DFT results

Ca2RhSi [Amm2] was studied in rev-vdW-DF2, where its energy of formation equals -0.49 eV per atom.

Ag₂SnCdCl₆ [R3] was studied in MS1, where its energy of formation equals -0.77 eV per atom.

Within HSE06, Ba3PtN [Pm-3m] (remark: doubtful: it includes the strain energy of another functional's geometry) is found to have an energy of formation of -0.39 eV per atom.

Within PBEsol, CuBaF₃ [Pm-3m] is found to have an energy of formation of -2.53 eV per atom.

Within vdW-DF-cx, GaB₂AlN₃As [Pm] (remark: doubtful: it includes the strain energy of another functional's geometry) is found to have an energy of formation of -0.47 eV per atom.

Within r²SCAN, HgGa₄As₄Se [R3m] is found to have an energy of formation of -0.41 eV per atom.

AgInSnSe₄ [I-4] was studied in PET-OMat-S (machine-learned potential), where its energy of formation equals -0.39 eV per atom.

Mg₃Pd₂Ag₃ [P-62m] was studied in r²SCAN, where its energy of formation equals -0.36 eV per atom.